Computed values

Q: What does PET-OMAD, anharmonic (SCPH), static frequency at 300 K, on a structure that the potential relaxed and DFT didn't give for NiAs-type AlP (temperature: 300)?
A: The static frequency of the lowest optical mode at Γ at 300 K by SCPH in a learned potential is 179 cm⁻¹.

Task: estimate the PET-OMAD, anharmonic (SCPH), static frequency at 300 K, on a structure that the potential relaxed and DFT didn't result for SiO₂ [P6₂22, No. 180] (temperature: 300).
Answer: static frequency of the lowest optical mode at Γ at 300 K by SCPH in a learned potential -47 cm⁻¹